First-principles data

[rev-vdW-DF2] bare Mo(110), ordered monolayer of the alkyne C14H26 (R-C≡CH → RCC* + ½ H2, R = dodecyl), 4.09 molecules per nm², 2 per cell: number of gauche defects in the chains = 0 per cell, average number of bonds formed with the substrate = 6 per molecule, average C–Mo bond length (molecule–surface) = 2.22 Å
[rev-vdW-DF2] (-111) face of bare monoclinic HfO2, ordered monolayer of the phosphonic acid C18H39O3P (R-PO(OH)2 → RPO3H* + H*, R = octadecyl, H* on a surface anion), 4.58 molecules/nm², 2 per cell (remark: a proton has passed between the heads, so the equation gives their average form): number of gauche defects in the chains = 0 per cell, average number of bonds formed with the substrate = 1.5 per molecule, average O–Hf bond length (molecule–surface) = 2.16 Å
[rev-vdW-DF2] clean tungsten (110) surface, ordered monolayer of the phosphonic acid C11H25O3P (R-PO(OH)2 → RPO3H* + ½ H2, R = undecyl), 4.72 molecules/nm², 1 per cell: number of gauche defects in the chains = 0 per cell, average number of bonds formed with the substrate = 3 per molecule, average O–W bond length (molecule–surface) = 2.26 Å
[rev-vdW-DF2] clean copper (111) surface, ordered monolayer of the sulfonic acid C4H10O3S (R-SO3H → RSO3* + ½ H2, R = butyl), 3.64 molecules/nm², 1 per cell: number of gauche defects in the chains = 0 per cell, average number of bonds formed with the substrate = 2 per molecule, average O–Cu bond length (molecule–surface) = 2.01 Å